First-principles data

When ordered SnTe₀.₂₅Se₀.₇₅ in Pmn2₁ is calculated with r2SCAN+rVV10, the total magnetic moment per atom is 0.00 μ_B/atom.
When Tl₂ZnSiTe₄ in I4̄2m is calculated with r2SCAN+rVV10, the shear modulus μ is 16 GPa and the elastic modulus is 40 GPa.
We ran PET-MAD, on structures that it relaxed and DFT didn't on the (210) surface of UIrGe in Pnma (remark: on (210), next to Ir and U) and found that its MLIP activation barrier Ea for dissociation of adsorbed H₂ at MLIP-optimized geometries is 0.18 eV, its H₂ dissociation TS energy from a machine-learning potential on structures it optimized is -0.21 eV and its MLIP energy of adjacent coadsorbed H₂ fragments (MLIP-relaxed structures) is -1.34 eV.
We ran r2SCAN on the (211) surface of Nb₃Tc in P4/mmm and found that its work function Φ is 3.76 eV.
When defect pyrochlore CsW₂O₆ is calculated with r2SCAN, the total magnetic moment per atom is 0.11 μ_B/atom.
We ran PBEsol on V5Mn4Os in P4/mmm and found that its density is 9.33 g/cm³, its formation energy with respect to competing phases is 3 meV per atom and its N(EF) is 0.46 per eV per atom.
When anti-Ruddlesden–Popper Ca₄Bi₂O is calculated with r2SCAN+rVV10, the density is 5.40 g/cm³, the formation energy with respect to competing phases is -65 meV per atom and the cohesion energy is 4.16 eV/atom.
We ran r2SCAN on Zn3V2O8 in Cmce and found that its elongation of the crystal's equilibrium form is 1.078, its flatness of the equilibrium crystal shape is 1.11, its area fraction of the dominant facet family in the Wulff shape is 41 %, its surface energy weighted by Wulff facet area fractions is 0.72 J/m², its formation energy of a 5 nm nanoparticle is -2.087 eV/atom and its sphericity of the Wulff shape is 0.93.